Computed values

## Al1 Co1 Ga1 In1 Ir2 Ti3 (space group Pm)
MS-PBEl results
remark: doubtful: it includes the strain energy of another functional's geometry
formation energy referenced to the Amm2 phases of Ti3Ir2CoGa2Al and Ti3Ir2CoIn2Al: 1.344 meV per atom

## K2NbCl2Br4 (space group C2/m)
DFT-r2SCAN results
enthalpy of formation: -1.68 eV per atom

## Cl1 K1 Mo1 O5 P1 (100) (space group P4/nmm), 6.4 Å film
DFT-PBEsol results
magnetization M: 0.11 Bohr magnetons per atom

## Co2 Mn3 (space group C2/c)
DFT-PBEsol results
mean atomic volume: 10.1 Å³/atom

## Au2 Rh1 Y1 (100) (space group I-4m2), 8.3 Å film
DFT-HSE06 results
remark: doubtful: the gap is so narrow that the bands may be crossed or inverted
calculated VBM–CBM gap: 0.06 eV

## C1 Ge3 Si1 (space group C2/m), neutral missing germanium atom (V_Ge) (next to 1 C), 30-atom cell, from the pure elements
AM05 results
remark: doubtful: it includes the strain energy of another functional's geometry
E_f: 1.31 eV

## Co1 Mn2 O6 (space group P-31m), two-dimensional crystal, 1 layer
HSE06+D3(BJ) results
highest spin moment of any atom: 3.025 μB

## Al1 Lu1 Mg1 O4 (space group R3m)
DFT-r2SCAN results
effective mass of electrons: 0.39 mₑ

## Ba3Ti2O6 (space group I4/mmm), neutral Ba vacancy (9-fold site), 44-atom cell, from the pure elements
GAM results
remark: doubtful: it includes the strain energy of another functional's geometry
E_f: 0.61 eV

## double perovskite Sc2MnNiO6 (010), 5.3 Å film
PBEsol+U results
remark: not the ground state
highest spin moment of any atom: 2.946 μB

## S3 Se1 Ta1 W1 (space group Cm), two-dimensional crystal, 2 layers
r2SCAN+D3(BJ) results
cleaving energy: 0.50 J/m²

## Cu3AuInSb (space group R3m)
DFT-HSE06 results
calculated VBM–CBM gap: 0.00 eV